HSE06 hybrid DFT run on Cr₈Rh [No. 139], neutral N interstitial defect (Nᵢ), 27 atoms/cell finished: near-Fermi-level density of states (DOS, window half-width ≈ 0.4 eV) = 0.633 states/eV per atom
GGA-PBEsol run on WMo₂AlN₄ [No. 156], neutral H interstitial defect (Hᵢ), 32 atoms/cell finished: near-Fermi-level density of states (DOS, window half-width ≈ 0.4 eV) = 0.497 states/eV per atom
rVV10 run on VSnPt₂Se₈ [No. 10], Bi-for-Sn substitution (Bi_Sn), 1/4 substitution (remark: doubtful: the cells may differ in a second way, such as a distortion that only some of them made, so their differences needn't come from the stated change) finished: near-Fermi-level density of states (DOS, window half-width ≈ 0.4 eV) = 0.399 states/eV per atom, spin polarisation in the vicinity of the Fermi level = 37.34 %, net μ_spin per cell = 4.537 Bohr magnetons, maximum local spin moment = 1.269 Bohr magnetons
GGA-PBEsol run on NbAu8 [I4/mmm] finished: near-Fermi-level density of states (DOS, window half-width ≈ 0.4 eV) = 0.671 states/eV per atom
DFT-LDA run on MoNiAs [No. 189], Ge-for-As substitution (Ge_As) (3-fold site), 1/9 substitution finished: near-Fermi-level density of states (DOS, window half-width ≈ 0.4 eV) = 0.715 states/eV per atom
GGA-PBEsol run on LaNi₂Al₃ [No. 191], neutral Al antisite on the Ni site (Al_Ni), 54 atoms/cell finished: near-Fermi-level density of states (DOS, window half-width ≈ 0.4 eV) = 0.592 states/eV per atom
optPBE-vdW run on Zr5Al2Sb [Fmmm] finished: near-Fermi-level density of states (DOS, window half-width ≈ 0.4 eV) = 1.153 states/eV per atom
HSE06 hybrid DFT run on NiCuZnAl [No. 99], neutral Cu antisite on the Zn site (Cu_Zn), 32 atoms/cell finished: near-Fermi-level density of states (DOS, window half-width ≈ 0.4 eV) = 0.257 states/eV per atom